Calculated properties

r2SCAN predicts that orthorhombic In2NAs in Pmn2_1 has an energy of formation of -0.07 eV/atom.

PET-OMAD-S (machine-learned potential) gives monoclinic GaBAl2N2P2 in Pm an energy of formation of -0.59 eV/atom.